Simulation summary

In experiments on CaAl2Si2O8 (P21), the density is 2.7 g/cm³ (svyatoslavite, monoclinic). In experiments on CaAl2Si2O8 (Ca-feldspar, P-1), the Young's modulus is 99 GPa, the Poisson's ratio is 0.303 and the bulk modulus is 85 GPa. In experiments on CaAl2Si2O8 (anorthite, P-1), the shear modulus is 39.9 GPa (298 K, Voigt-Reuss-Hill average). According to r2SCAN, svyatoslavite (CAS2) has a shear modulus of 44.6 GPa, a Young's modulus of 112 GPa, a Poisson ratio of 0.26, a density of 2.70 g/cm³, a hydrostatic bulk modulus of 76.1 GPa and a universal anisotropy index of 0.27. At the r2SCAN level, ScPd2Cu in P4/mmm, no. 123 shows a shear modulus of 56.9 GPa, a Young's modulus of 152 GPa, a Poisson ratio of 0.33, a density of 8.92 g/cm³, a hydrostatic bulk modulus of 151 GPa and a universal anisotropy index of 0.33. According to r2SCAN, HoCuSi in P63/mmc has a shear modulus of 63.9 GPa, a Young's modulus of 159 GPa, a Poisson ratio of 0.25, a density of 7.82 g/cm³, a hydrostatic bulk modulus of 99.6 GPa and a universal anisotropy index of 0.68. According to r2SCAN, La2Rh2PtSi3 in Amm2, no. 38 has a shear modulus of 66.7 GPa, a Young's modulus of 172 GPa, a Poisson ratio of 0.29, a density of 8.30 g/cm³, a hydrostatic bulk modulus of 136 GPa and a universal anisotropy index of 0.12. Measurements on Ba3Ga3N5 (monoclinic, C2/c) find a density of 6.004 g/cm³ (calculated from X-ray cell). According to r2SCAN, Ba3Ga3N5 in P-1, no. 2 has a shear modulus of 38.8 GPa, a Young's modulus of 102 GPa, a Poisson ratio of 0.32, a density of 6.15 g/cm³, a hydrostatic bulk modulus of 92.8 GPa and a universal anisotropy index of 0.99. According to r2SCAN, Pd2CuBi in Fm-3m, no. 225 has a shear modulus of 13.6 GPa, a Young's modulus of 39.5 GPa, a Poisson ratio of 0.45, a density of 11.9 g/cm³, a hydrostatic bulk modulus of 129 GPa and a universal anisotropy index of 8.7. According to r2SCAN, V2WIr3 in P4/mmm, no. 123 has a shear modulus of 154 GPa, a Young's modulus of 398 GPa, a Poisson ratio of 0.29, a density of 17 g/cm³, a hydrostatic bulk modulus of 315 GPa and a universal anisotropy index of 0.70. In experiments on CaCu (α, Pnma), the density is 3.52 g/cm³ (X-ray diffraction). According to r2SCAN, CaCu in Cmcm, no. 63 has a shear modulus of 19.9 GPa, a Young's modulus of 51.3 GPa, a Poisson ratio of 0.29, a density of 3.65 g/cm³, a hydrostatic bulk modulus of 39.6 GPa and a universal anisotropy index of 0.36. At the r2SCAN level, Hf4AuGeC2 in P-6m2, no. 187 shows a shear modulus of 83.8 GPa, a Young's modulus of 216 GPa, a Poisson ratio of 0.29, a density of 13 g/cm³, a hydrostatic bulk modulus of 168 GPa and a universal anisotropy index of 0.21. According to r2SCAN, Nb3GeC in Cmcm, no. 63 has a shear modulus of 111 GPa, a Young's modulus of 285 GPa, a Poisson ratio of 0.28, a density of 8.17 g/cm³, a hydrostatic bulk modulus of 218 GPa and a universal anisotropy index of 0.49. According to r2SCAN, CrAs4 in C2/c, no. 15 has a shear modulus of 48.7 GPa, a Young's modulus of 114 GPa, a Poisson ratio of 0.17, a density of 5.79 g/cm³, a hydrostatic bulk modulus of 56.6 GPa and a universal anisotropy index of 0.68. According to r2SCAN, LaNiZnGe2 in P4/nmm has a shear modulus of 56.1 GPa, a Young's modulus of 142 GPa, a Poisson ratio of 0.26, a density of 7.45 g/cm³, a hydrostatic bulk modulus of 99.8 GPa and a universal anisotropy index of 0.25.